When hexagonal ScPt$_3$ intermetallic in P6$_3$/mmc is calculated with r²SCAN, the abs. cross section per particle volume (small sphere in water, 400–700 nm) is 8.5 μm²/μm³ and the abs. cross section per particle volume (small sphere in water, 700–1350 nm) is 5.7 μm²/μm³.

We ran r²SCAN on ThB4 in P4/mbm and found that its abs. cross section per particle volume (small sphere in water, 400–700 nm) is 18 μm²/μm³ and its abs. cross section per particle volume (small sphere in water, 700–1350 nm) is 7.9 μm²/μm³.

When monoclinic La$_6$RuIr$_2$Br$_3$ (lanthanum ruthenium iridium bromide) in C2/m is calculated with r2SCAN+rVV10, the abs. cross section per particle volume (small sphere in water, 400–700 nm) is 12 μm²/μm³ and the abs. cross section per particle volume (small sphere in water, 700–1350 nm) is 8.3 μm²/μm³.

We ran r2SCAN+rVV10 on tetragonal CuAg$_2$SbSe$_4$ in I$\bar{4}$2m and found that its abs. cross section per particle volume (small sphere in water, 400–700 nm) is 9.7 μm²/μm³ and its abs. cross section per particle volume (small sphere in water, 700–1350 nm) is 8.2 μm²/μm³.